Calculated properties

zinc-blende BP [No. 216], H_P, net charge +2, off-centre H in the optimised geometry by HSE (remark: from a small supercell, whose images affect the defect strongly) → on-site force constant of H along the softest direction 2.3 eV/Å², intermediate principal on-site spring constant k_mid of hydrogen 2.3 eV/Å², H self-force constant along the stiffest principal axis 15.8 eV/Å²